DFT results

* monoclinic Au2Ag2In [C2/m]: r²SCAN calculated energy band gap 0.00 eV
* monoclinic BaPtP2 [P2/m]: MACE-MPA-0 (machine-learned potential) (remark: without LO-TO splitting) highest Γ-point phonon frequency 346 cm^-1